Simulation summary

Crystal, System, Method, Remark, ΔE of the deepest bound state found vs. the separated reactants [eV], ΔE (most strongly bound state found → separated products) [eV]
fluorinated β-Ga2O3(010) with 11.6×10¹⁴ F/cm², "ligand transfer F* + PCl3 → Cl* + PFCl2, which hands Cl to a top Ga atom (originally bonded to 3 F and 2 O), 1.37 nm² cell", r2SCAN+rVV10, "not checked against measurements; the surface is metastable, as it has a lower form", -1.42, 0.73